DFT-HSE06 predicts that InSnCu2 [P-6m2] (remark: doubtful: it includes the strain energy of another functional's geometry) has an energy relative to the P-3m1 order with 50% unlike pairs of -5.794 meV/atom. AM05 predicts that InScN2 [P-6m2] (remark: doubtful: it includes the strain energy of another functional's geometry) has an energy relative to the P-3m1 order with 50% unlike pairs of 33.41 meV/atom.